Q: What does HSE06 hybrid DFT give for a missing oxygen atom with 2 added fluorine atoms near the interface of o-Hf0.5Zr0.5O2(100) on a-SiO2 (0.3 Å into the orthorhombic Hf0.5Zr0.5O2 from interface 1) (remark: one site in one model; the defect moves or rebonds away from this site; not checked against measurements)?
A: The binding energy (positive if bound) relative to 2 separate atoms of interstitial F 5.9 Å into the amorphous SiO2 (Fermi level at the VBM of orthorhombic Hf0.5Zr0.5O2) is 6.48 eV.